Calculated properties

HfMnAs (2 1 0) in Pnma by r²SCAN → electron work function 4.01 eV
Mo2RhB2 (0 1 0) in Pnnm by r²SCAN → electron work function 5.06 eV
CaPd4P3 (1 0 0) in Pnma by r²SCAN → electron work function 4.68 eV
TiTa2C2 (1 0 -1) in C2/c by r²SCAN → electron work function 4.02 eV